Computed values

formula	symmetry	system	functional	ionization potential [eV]
(100)-oriented monoclinic Si3 Sn1 surface	No. 10	hydrogen-terminated film, 17.1 Å thick	HSE06@PBE	4.63